| crystal | case | functional | remark | result |
|---|---|---|---|---|
| hydroxylated m-HfO2(-111) (2.3 terminal OH/nm², 2.3 bridging OH/nm²) | reaction O-[C3H9Si]* + Hf(NMe2)4 → O-Hf(NMe2)3* + [C3H9Si]NMe2 (Hf(NMe2)4 = tetrakis(dimethylamido)hafnium) at a full inhibitor layer of (dimethylamino)trimethylsilane (bound by SiMe3(NMe2) + H* → SiC3H9* + C2H7N; 3.1 per nm²), 10 Pa gas pressure, 1.31 nm² cell | transition-state theory on optB88-vdW//r2SCAN+rVV10 | not checked against measurements; from a constrained structure, not a true saddle; with estimated vibrations | Arrhenius activation energy of the reaction from the adsorbed state at 250 °C 3.64 eV; log10[k(250 °C)/s⁻¹] for the adsorbed precursor state reacting -28.5; log10 γ (γ = reaction probability per collision) at 250 °C -40.1 |
| amorphous Si3N4 with 4.3 NH2 and 4.3 NH per nm², carrying the product of N-H* + MoCp2H2 → N-MoH2(C5H5)* + CpH | H2 adsorbed, surface cell area 1.16 nm² | HSE06-D3(BJ)//r2SCAN+rVV10 | not checked against measurements; includes a rearrangement of the surface; one patch of a glass that a learned potential made; the slab has a lower form | molecular E_ads, negative for exothermic adsorption -0.21 eV |
| methylated amorphous SiO2 (a model of SiOCH), with 2.8 Si-CH3 and 1.4 OH per nm², carrying the product of O-H* + Ru(dmpd)2 → O-Ru(dmpd)* + Hdmpd | reaction Ru(dmpd)* + H2 → RuH* + Hdmpd, surface cell area 1.45 nm² | rev-vdW-DF2//r2SCAN+rVV10 | not checked against measurements; a spin crossing wasn't calculated; one patch of a glass that a learned potential made; the precursor's own reaction is doubtful; the slab may have a lower form | reaction barrier from the adsorbed state 0.28 eV; ΔETS (vs. separated reactants) -0.16 eV |
| clean (0001) surface of ruthenium | reaction Al(iBu)3 → Al(iBu)2* + iBu* (Al(iBu)3 = triisobutylaluminium) at a full inhibitor layer of aniline (bound by aniline → C6H6N* + ½ H2; 1.9 per nm²), less one molecule per cell,, 10 Pa gas pressure, 1.57 nm² cell | transition-state theory on rev-vdW-DF2//r2SCAN+rVV10 | not checked against measurements; from a constrained structure, not a true saddle; with estimated vibrations | common logarithm of the rate coefficient for the reverse process (per second) at 250 °C 9.2; log10 of the forward rate per site in s⁻¹ at 250 °C, ignoring the reverse reaction 4.2 |
| clean (110) surface of tungsten | reaction MoO2Br2 → MoO2Br* + Br*, surface cell area 1.13 nm² | optB88-vdW//r2SCAN+rVV10 | r2SCAN+rVV10 missed its lab check on barriers; a higher saddle may lie on the way; a lower, reacted state exists; the saddle may be that of another motion | reaction barrier from the adsorbed state -0.03 eV |
| clean (110) surface of copper | MoO2Cl2 adsorbed on a full inhibitor layer of aniline (bound by aniline → C6H6N* + ½ H2; 3.7 per nm²), surface cell area 1.08 nm² | transition-state theory on optB88-vdW//r2SCAN+rVV10 | not checked against measurements; it binds more strongly between the inhibitors; rates may be too high at low temperature; with estimated vibrations | activation energy of non-dissociative desorption at 400 °C (Arrhenius) 0.64 eV; 250 °C rate constant for desorption as the intact molecule, as log10(k/s⁻¹) 10.2; 400 °C rate constant for desorption as the intact molecule, as log10(k/s⁻¹) 11.6; 550 °C rate constant for desorption as the intact molecule, as log10(k/s⁻¹) 12.5 |
| Si0.5Ge0.5(100) with OH on the Si end and H on the Ge end of each dimer, placed on alternate sides of the row | reaction O-H* + RuO4 → O-RuO3(OH)*, surface cell area 1.22 nm² | rev-vdW-DF2//r2SCAN+rVV10 | r2SCAN+rVV10 missed its lab check on barriers; a lower path may exist; a lower, reacted state exists; an electron probably moves on adsorption; one random arrangement of the alloy | reaction barrier from the adsorbed state 0.48 eV |
| amorphous MoO3 surface bearing 4.1 OH groups per square nanometer, a model of the native oxide on Mo metal | reaction [C4H10O3P]* + Ru(tmm)(CO)3 → [C4H10O3P]Ru(tmm)(CO)2* + CO (Ru(tmm)(CO)3 = tricarbonyl(trimethylenemethane)ruthenium) at a full inhibitor layer of butylphosphonic acid (bound by BuPO3H2 + OH* → PC4H10O3* + H2O; 3.4 per nm²), surface cell area 1.46 nm² | rev-vdW-DF2//r2SCAN+rVV10 | not checked against measurements; one patch of a glass that a learned potential made | final-state energy with products adsorbed, relative to reactants at infinite separation 1.10 eV; net reaction energy with reactants and products at infinite separation 1.20 eV |